When the reaction HfCl4 → HfCl3* + Cl* at a full inhibitor layer of acetone (bound by acetone → C3H5O* + ½ H2; 4.7 per nm²), less one molecule per cell, on bare W(110) (1.48 nm² cell) is calculated with optB88-vdW//r2SCAN+rVV10 (remark: not checked against measurements), the ΔE, separated reactants → adsorbed products is -0.57 eV. We ran rev-vdW-DF2//r2SCAN+rVV10 on the reaction O-H* + hexyne → O-(hexyne·H)* (with one of the surface's O pulled off it and onto the C; hexyne = 3-hexyne) on Cu2O(100) with 5.6 bridging OH per nm² (a model of copper's native oxide) (1.43 nm² cell) (remark: not checked against measurements) and found that its ΔE, separated reactants → adsorbed products is -1.33 eV. We ran optB88-vdW//r2SCAN+rVV10 on the reaction MoCl5 → MoCl4* + Cl* at a full inhibitor layer of (dimethylamino)trimethylsilane (bound by SiMe3(NMe2) + H* → SiC3H9* + C2H7N; 2.7 per nm²) on amorphous MoO₃ with 4.1 × 10¹⁴ OH/cm² (model of Mo native oxide) (in-plane cell area 1.46 nm²) (remark: not checked against measurements; a product has no bond to the surface, and might desorb; an electron may have moved between the precursor and the surface; its electronic state is in doubt; may be too low, as electrons probably enter the slab's coarsely sampled conduction band; one patch of a glass that a learned potential made) and found that its ΔE, separated reactants → adsorbed products is -1.02 eV. We ran rev-vdW-DF2//r2SCAN+rVV10 on the reaction Cl* + HfCp(NMe2)3 → NMe2* + Hf(C5H5)Cl(NMe2)2 (HfCp(NMe2)3 = (cyclopentadienyl)tris(dimethylamido)hafnium) on β-Si₃N₄(0001) with Cl and NH coverages of 6.0 and 6.0 nm⁻² (in-plane cell area 1.50 nm²) (remark: not checked against measurements) and found that its ΔE, separated reactants → adsorbed products is -1.14 eV, its energy of the separated products relative to the separated reactants is -0.73 eV and its by-product desorption energy is 0.41 eV. When the reaction [C6H5S]* + Mo(CO)6 → [C6H5S]Mo(CO)5* + CO at a full inhibitor layer of benzenethiol (bound by PhSH → C6H5S* + ½ H2; 2.8 per nm²) on TiN (100), bare (in-plane cell area 1.78 nm²) is calculated with rev-vdW-DF2//r2SCAN+rVV10 (remark: not checked against measurements), the ΔE, separated reactants → adsorbed products is 0.20 eV. When the reaction MoO2Cl2 → MoO2Cl* + Cl* at a full inhibitor layer of aniline (bound by aniline + OH* → C6H6N* + H2O; 3.6 per nm²) on OH-terminated wz-CoO(0001), 5.7 bridge-bonded OH per nm², a model for cobalt's native oxide (in-plane cell area 1.40 nm²) is calculated with r2SCAN+rVV10 (remark: not checked against measurements), the ΔE, separated reactants → adsorbed products is -1.87 eV. We ran rev-vdW-DF2//r2SCAN+rVV10 on the reaction C2H3O2* + H2 → AcOH + H* at a full inhibitor layer of acetic acid (bound by AcOH + OH* → C2H3O2* + H2O; 3.4 per nm²) on native oxide of tungsten, modeled as amorphous WO₃ with 4.1 OH per nm² (in-plane cell area 1.46 nm²) (remark: r2SCAN+rVV10 missed its lab check on layers' densities and losses; one patch of a glass that a learned potential made; other bonds change too; the reference surface relaxed to a lower form) and found that its energy of the separated products relative to the separated reactants is 0.79 eV. When the reaction Mo(C6H6)2 → Mo(C6H6)* + C6H6* on clean c-TaN(100), distorted (in-plane cell area 1.54 nm²) is calculated with r2SCAN+rVV10 (remark: not checked against measurements; a structure isn't fully relaxed; the ideal slab's distortion is peculiar to this cell), the ΔE, separated reactants → adsorbed products is -4.02 eV.